Computed values

Q: What does r2SCAN+D4 give for rock salt europium sulfide (remark: without LO-TO splitting)?
A: The ω_max(Γ) is 201 cm⁻¹.
Experimentally, it has a zone-centre TO phonon of 178 cm⁻¹ (300 K).